LaTaNi₂Ge₂ in P-3m1, No. 164 was studied in PBEsol, where its B0 equals 131 GPa.

Within PET-MAD-S 1.6 (machine-learned potential), ZrVWSi₆ in Fmm2, No. 42 (remark: without LO-TO splitting) is found to have a maximum zone-center phonon frequency (no LO-TO splitting) of 404 1/cm.

Within r2SCAN+rVV10, SnSb₂Te₄ in R-3m, No. 166 (-1.5% [1-100] uniaxial strain, lateral dimensions fixed) is found to have a min. optical phonon freq. at Γ (imag. as negative) of 33.53 1/cm.

NiWF6 in R-3 was studied in PBEsol (remark: doubtful), where its V/N equals 12.9 A^3/atom.

Li2Ba2ZrS5 in C2/m was studied in WC, where its hole conductivity effective mass (directional harmonic mean) equals 0.616 m₀.

Within PBEsol, Na2MgHfTe4 in P2/m is found to have a Debye temperature derived from elastic moduli of 201.0 K.

Fr2Ag3I2Br3 in C2/m was studied in GAM (remark: doubtful), where its hole conductivity effective mass (directional harmonic mean) equals 1.918 m₀.

PtRh in R-3m, No. 166 was studied in r2SCAN, where its cell parameter a equals 2.742 Å, its length of lattice vector c equals 13.38 Å, its mass density equals 17.05 g cm⁻³, its mean nearest-neighbour distance equals 2.734 Å and its Pt–neighbour distance averaged over the 12 closest atoms equals 2.738 Å.

SeP2O6F2 in P-3 was studied in SevenNet-l3i5+D3(BJ) (machine-learned potential), where its V/N equals 13.4 A^3/atom.

Within LDA, Mg3MoP4 in Pmn21 (-0.5% uniaxial strain along [100]) is found to have a computed VBM–CBM gap of 0.66 eV.

Within LDA, Ti₃Cu₄Ge₂ in P-62m, No. 189 is found to have a V/N of 13.4 A^3/atom.

Within PBEsol, TaAgPtZn in I-4m2, No. 119 is found to have a formation energy from the elements of -0.16 eV per atom.